Simulation summary

| compound | method | remark | log10 of the rate constant of the forward reaction in s⁻¹ at 200 °C | log10 of the rate constant of the forward reaction in s⁻¹ at 300 °C | log10 of the rate constant of the forward reaction in s⁻¹ at 400 °C | log10 kb (s⁻¹ per site, unit coverages) at 300 °C |
|---|---|---|---|---|---|---|
| the reaction Ru(CH2CHCHCH2)* → Ru* + CH2CHCHCH2* on Ru(10-15) | harmonic transition-state theory on rev-vdW-DF2 | this method missed its lab check on barriers | 4.4 | 5.9 | 7.0 | 4.8 |
| the reaction CHCH2CCCH* → CH2CCCH* + CH* on Rh(211) | harmonic transition-state theory on optB88-vdW//rev-vdW-DF2 | the same calculation in rev-vdW-DF2 missed its lab check on barriers | 5.2 | 6.6 | 7.6 | 1.2 |